crystal	symmetry	theory	result
monoclinic H$_2$KO$_4$P	P2$_1$/c	DFT-r2SCAN	nearest neighbours (H–O) 1.03 Å; nearest neighbours (P–O) 1.51 Å; nearest neighbours (K–O) 2.70 Å
hexagonal scandium copper silicide Sc$_2$Cu$_3$Si	P6$_3$/mmc	DFT-r2SCAN	plasma frequency 2.98 eV; rms Fermi velocity 3.14 ×10⁵ m/s; resistivity times mean free path 19.0 ×10⁻¹⁶ Ω m²; lowest plasma frequency 2.86 eV; highest plasma frequency 3.20 eV; resistivity times mean free path along best axis 16.2 ×10⁻¹⁶ Ω m²
hexagonal strontium gold antimonide SrAuSb	P$\bar{6}$m2	r²SCAN+rVV10	mean interband ε2 from 800 to 2500 nm 7.6
cubic lithium cerium fluoride Li$_6$Ce$_4$F$_{19}$	I23	r²SCAN+U	nearest neighbours (Li–F) 1.89 Å; nearest neighbours (Ce–F) 2.37 Å